Calculated properties

| compound | system | method | remark | result |
|---|---|---|---|---|
| gaseous Mo(PMe3) | name: (trimethylphosphine)molybdenum | ωB97X-D3(BJ) | a ground state's spin is unsure | r(Mo-P) 2.637 Å |
| AlMe2(OiPr) adsorbed on amorphous HfO2 with 6.7 OH per nm² | coverage 0.84 per nm², intact | r2SCAN+rVV10 | one small patch, and a learned potential made the glass | shortest bond from adsorbate O to surface Hf 2.23 Å; shortest bond from adsorbate Al to surface O 1.86 Å; largest Δr(Al–O) upon adsorption 0.127 Å; largest Δr(Al–C) upon adsorption 0.023 Å; largest Δr(C–O) upon adsorption 0.013 Å |
| an isolated pair of neutral Na and Ge atoms | lowest electronic state found, head-on collision, by centre-of-mass energy | scalar-relativistic PBE0 | not checked against measurements | minimum internuclear distance at a collision energy of 1 eV 1.929 Å; minimum internuclear distance at a collision energy of 3 eV 1.753 Å; minimum internuclear distance at a collision energy of 10 eV 1.448 Å; minimum internuclear distance at a collision energy of 30 eV 1.148 Å; minimum internuclear distance at a collision energy of 100 eV 0.881 Å; minimum internuclear distance at a collision energy of 300 eV 0.665 Å |
| alpha-cristobalite SiO2 (101) surface carrying 4.9 × 10¹⁴ NH2/cm² | band of the scissor of NH2 bonded to Si (the lower in wavenumber of 2 such; 4 modes per cell), supercell cross-section 1.6 nm² | rev-vdW-DF2 | such values missed their lab check in r2SCAN+rVV10; one of several forms of this termination | intensity-weighted harmonic frequency ΣI_iω_i/ΣI_i 1520 1/cm |
| the gas-phase dissociative ionization e⁻ + Hf(OMe)4(CO) → Hf(OMe)3(CO)⁺ + OCH3 + 2 e⁻ | - | r2SCAN-D4//ωB97X-D3(BJ) | not checked against measurements | thermodynamic threshold energy at 0 K 9.78 eV |
| gallium arsenide | Ni on the Ga site (Ni_Ga), net magnetization 2 μB (q = -1), 1 μB (q = -2) | HSE06 | from an extrapolated curve; such barriers missed their lab check, and real ones can be far lower | classical barrier to hole trapping by the defect in charge state -2, from configuration-coordinate curves 2.09 eV |
| short-circuited NiSi2(111)/HfO2(111)/NiSi2(111) capacitor with a ferroelectric Pca2_1 film and Si-terminated electrodes | single-domain film of 6 cation layers, abrupt interfaces, fluorite NiSi2 coherently strained to the film, cubic fluorite as the polarization reference | PBEsol with a finer k-mesh on r2SCAN+rVV10 geometries | the same calculation in r2SCAN+rVV10 missed its lab check; the electrode is strained by up to 6.5%; includes any change in the interface's bonding | change in electron Schottky barrier height on polarization reversal (P away from minus toward the electrode) -0.40 eV |
| *CH3CCHCCH2 → *CH3CCHCCH + *H on the Co/Si-terminated CoSi(100) facet | - | RPBE//rev-vdW-DF2 | - | activation barrier relative to the adsorbed reactant 0.31 eV |
| hydrogenated amorphous silicon carbonitride (SiCN:H) with 39% H (modelled as Si36N22C28H54) | reaction Si-C + CH3OH → Si-OCH3 + H-C of one molecule with one Si-C bond, at one 1.9 Å bond picked as typical, with the attacked Si bonded to 1 N and 3 C, and the leaving C to 1 H and 3 Si at angles of 104°, 110° and 121° to the bond | rev-vdW-DF2 on r2SCAN+rVV10 geometries | barely checked against measurements; the glass is a bond-switching model; probably about 0.2 eV too low, to judge by coupled cluster on molecules | barrier height ΔE‡ relative to the infinitely separated molecule and glass 2.63 eV; E_a (from the molecule's lowest state next to the bond) 3.14 eV |
| β-silicon nitride | N-on-Si antisite defect (N_Si), charge +2, spin 1/2, about Cs symmetry, nucleus: Si with 4 N at 1.72 to 1.73 Å, 1.72 Å from the atom with the most spin, the higher in isotropic coupling's size of 2 such | PBEsol on HSE06 geometries | the isotropic part lacks core polarization | A_iso(²⁹Si) 25.9 MHz; ²⁹Si anisotropic hyperfine parameter b (with A∥ = a + 2b) 0.66 MHz |
| C2H5(ads) → CH3CH(ads) + H(ads) on Ni-terminated δ-Ni2Si(100) (axes b < a < c) | - | rev-vdW-DF2 | this method missed its lab check | activation barrier relative to the adsorbed reactant 0.67 eV |
| crystalline silicon (Fd-3m) with 9.2×10²⁰ cm⁻³ of nitrogen impurities occupying 1.85% of the lattice sites | non-SOC calculation, ordered array of charge-neutral dopants, undoped r2SCAN cell parameters, dopant point group 3m | LAK on r2SCAN geometries | not checked against measurements; another form is close in energy, and other methods may prefer it | CBM weight on N 2.7 %; difference in conduction band edge energy between spin channels (minority minus majority) 0.127 eV |
| substrate-free 1L h-BN with one adsorbed Na atom | - | r2SCAN+rVV10 | such values missed their lab check | (+/0) defect level above the top of the valence band 2.30 eV; CTL (+1/0) w.r.t. vacuum -3.74 eV |
| RuSi thermal ALD (Ru3(CO)12/purge/SiH4/purge) on RuSi(110) (CsCl-type, Ru/Si-terminated) | doses: 10 Pa for 2 s then 100 Pa for 10 s, with 5 s purges | a mean-field microkinetic model on RPBE//rev-vdW-DF2 (worse than guessing on published processes) | this model missed its lab check; growth from the precursor alone may be false; the model has no sink for the precursor's carbon, so any that stays limits growth; unlimited, CVD-like growth from an endless supply of gas, off the film's composition | net Ru growth per cycle at 200 °C 5500 atoms/nm²; net Si growth per cycle at 200 °C 8300 atoms/nm²; net Ru growth per cycle at 300 °C 150000 atoms/nm²; net Si growth per cycle at 300 °C 230000 atoms/nm²; net Ru growth per cycle at 400 °C 140000 atoms/nm²; net Si growth per cycle at 400 °C 210000 atoms/nm² |
| gas-phase reaction B(NEtMe)3 → B(NEtMe)2 + NEtMe | - | a collision-limit estimate on PBE0-D3(BJ) | not checked against measurements | maximum possible log10 k∞ at 200 °C, k∞ in s⁻¹ -26.2; maximum possible log10 k∞ at 300 °C, k∞ in s⁻¹ -17.9; maximum possible log10 k∞ at 400 °C, k∞ in s⁻¹ -12.1 |
| formation of SnBr(OH)2(CH3) and Sn(OH)3(CH3) from HBr and Sn(OH)2(CH3)(OSn(OH)2(CH3)) in an aqueous medium | in pure water, 1 M undissociated molecules, continuum solvation only | r2SCAN-D4/SMD//B3LYP-D4 | checked against only a few measurements | reaction Gibbs energy Δ_rG at 25 °C -83.2 kJ mol⁻¹ |